First-principles data

r2SCAN predicts that vacancy-assisted Os migration in hexagonal titanium [P63/mmc] (on the Ti sublattice, in a pair with one Ti vacancy) has a local magnetic moment on Os in the transition state of 0 μ_B, a defect relaxation volume in the saddle-point configuration of -14.1 Å3 and a minimum Os-Ti distance at the transition state of 2.34 Å.

RPBE on r2SCAN geometries predicts that Ni migration by the vacancy mechanism in HfB2 [P6/mmm] (on Hf's site, paired with a vacancy of Hf) (remark: not checked against measurements; a lower path may be missing; activation energies built on it missed their lab check) has a barrier to migration parallel to the (001) plane of 4.12 eV and an E_saddle,max (solute hops) − E_min (solute–vacancy pair) of 4.12 eV.

HISS predicts that N on C's site next to O on C's site in 4H-SiC [P63mc] (on the hexagonal site of C and the quasi-cubic site of C, net spin 0 μB at charge +1 and 1 μB at charge 0, in a metastable form at charge +1) (remark: one charge is never the lowest (negative U); other motions may carry the capture; one vibration describes it poorly; from an extrapolated curve; such barriers missed their lab check, and real ones can be far lower) has an activation barrier for capture of a hole at charge 0, Marcus model of 1.05 eV.

LAK ΔSCF on r2SCAN geometries predicts that a Ga atom (neighbours O at 1.95, 1.96, 1.98 and 2.12 Å; H at 1.55 Å; nearest metal Ga at 2.82 Å; 1.55 Å from the defect) at interstitial H (charge -1; as H on metal; nearest metals Ga at 1.5 Å, Zn at 2.1 Å, Ga at 2.7 Å, Zn at 2.9 Å and Ga at 3.1 Å) in amorphous Ga-Zn oxide (Ga:Zn = 1:1) (remark: not checked against measurements; a learned potential made the glass; usually not the lowest form at this charge; includes a lasting rearrangement of the glass; without the cell's charged background, about 0.2 eV higher per unit of positive charge) has a ΔBE(Ga 2p) relative to the Ga mean in the defect-free film of -0.18 eV.

LAK on r2SCAN geometries gives an O atom (bonded to 3 Ga; 3.33 Å from the defect) (the lower in coupling of 2 such) at an O vacancy holding one H (charge +1; as H on metal; the missing O was bonded to 3 Ga; nearest metals Ga at 1.8 Å, Ga at 2.1 Å, Ga at 2.4 Å, Ga at 3.2 Å and Ga at 3.5 Å) in amorphous Ga2O3 (a-Ga2O3) (remark: such values missed their lab check; a learned potential made the glass) a C_Q(¹⁷O) of 4.30 MHz.

ωB97M-V//ωB97X-D3(BJ) predicts that the gas-phase addition Ta((CH3)3CN)(N(CH3)2)3 + SiH4 → Ta((CH3)3CNH)(N(CH3)2)3(SiH3) has a κ_Eckart (highest TS, 100 °C) of 6.5, a κ_Eckart (highest TS, 200 °C) of 2.8, a κ_Eckart (highest TS, 300 °C) of 1.9 and a κ_Eckart (highest TS, 400 °C) of 1.6.

r2SCAN predicts that Ni at the Σ3 (111)[1-10] symmetric tilt grain boundary (coherent twin) in fcc Rh (substituting for Rh, 1.33 solute atoms per nm²) has a shortest Ni-Rh contact of 2.66 Å, a net Bader charge of the Ni solute atom of 0.28 e and a grain boundary expansion relative to the clean boundary, measured along the boundary normal of -0.02 Å.

ωB97M-V/C-PCM//B3LYP-D4 gives Si–O bond hydrolysis of Si(SiH3)3–OH (Si cluster model) in water (microsolvated by 3 additional waters, in pure water, associative channel) (remark: this method missed its lab check; the change with temperature is unreliable) a log10 of the Eyring rate constant per bond (s⁻¹) in pure water at 80 °C of -4.6 and a log10 of the Eyring rate constant per bond (s⁻¹) in pure water at 160 °C of -3.0.

PBEsol ΔSCF on r2SCAN+rVV10 geometries gives a C atom (in C2H5; bonded to 3 H and C) of reacted GaEt3 (split into C4H10Ga (on Ge) and C2H5 (on Si)) on p(2×2) asymmetric-dimer phase of clean Si0.5Ge0.5(100) (surface concentration Γ = 0.82 nm⁻²) (remark: its lab check passed, but had no case like this; one random arrangement of the alloy; other products may be lower) a binding energy E_b of the carbon 1s level with respect to the vacuum level of the surface without adsorbates (calibrated to one measured line) of 289.33 eV.

optB88-vdW//rev-vdW-DF2 predicts that Si3H8* → SiH3SiH2* + SiH3* on the Ni/Si-terminated NiSi(111) surface with 0.6 iPr-dad nm⁻² preadsorbed (1.54 nm² cell, iPr-dad: 1,4-diisopropyl-1,4-diazabutadiene) (remark: the same calculation in rev-vdW-DF2 missed its lab check on clean surfaces' barriers; a lower path, on which other bonds change too, may exist; the clean surface's value is doubtful; the clean surface's cell may differ in width) has a transition-state energy relative to that on the clean surface, both referenced to the gas phase of -0.13 eV.

r2SCAN+rVV10 on rescaled PBEsol geometries predicts that (0001) cleavage through a layer of substitutional Hf on Co sites in hexagonal cobalt [P63/mmc] (4.78 Hf atoms/nm² (1 per 4 primitive surface cells), charge-neutral supercell, cleaved between atomic layers 1.98 Å apart) (remark: not checked against measurements) has a relaxed work of separation W_sep (both surfaces combined) of 4.52 J/m2.

r2SCAN ΔSCF on HSE06 geometries predicts that an Al atom (bonded to 4 O at 1.77 to 1.82 Å; 2.1 Å from the defect's centre; 2.8 Å into the amorphous Al2O3 from the interface) at an O vacancy (charge +2; 3.3 Å into the amorphous Al2O3 from the interface) in a stack of a-Al2O3 on a-In3GaZn2O8 (remark: atoms' shifts narrowly missed their lab check; one small model of the interface; includes a wider rearrangement of the stack; the frozen core made Al's shifts 12% off in test molecules) has a ΔBE(Al 2p) vs. the interior mean of defect-free amorphous Al2O3 of 0.98 eV.

HISS predicts that a V_{Ti} center in anatase titania (net magnetization 1 μB (q = -1), 0 μB (q = -2), metastable geometry for q = -2) (remark: one charge is never the lowest (negative U); such barriers missed their lab check, and real ones can be far lower) has a classical electron capture barrier at charge -1 from the configuration coordinate diagram of 0.00 eV and a Marcus-theory energy barrier to electron capture, initial charge -1 of 0.00 eV.

ωB97M-V//ωB97X-D3(BJ) predicts that the post-reaction complex for the gas-phase ligand metathesis WH(CH3)5 + SiH4 → WH2(CH3)4 + SiH3CH3 (multiplicity = 1) (remark: not checked against measurements) has an enthalpy at 298 K with respect to the infinitely separated reactants of -102.6 kJ/mol.

r2SCAN with HSE06 band edges predicts that a Sc_{Be} center in wurtzite beryllia (remark: less sure for a partly filled d or f shell; the host's gap may be too narrow; this method missed its lab check) has an E(+/0) - E_VBM of 6.99 eV, an E_CBM - E(+/0) of 2.58 eV, an E(0/-) - E_VBM of 8.53 eV and an E_CBM - E(0/-) of 1.04 eV.

r2SCAN+rVV10 predicts that propan-2-ol on the clean platinum (111) surface (associative (non-dissociative) adsorption at 0.94 nm⁻²) has a q_ads (Bader, net) of 0.12 e and a ΔWF on adsorption of -1.00 eV.